Task: estimate the rev-vdW-DF2 result for orthorhombic GeS (space group Pnma, #62) ((100) biaxial strain, ε = +1.2%).
Answer: calculated bandgap energy 1.3 eV
In experiments on unstrained GeS (Pnma), the band gap is 1.6 eV.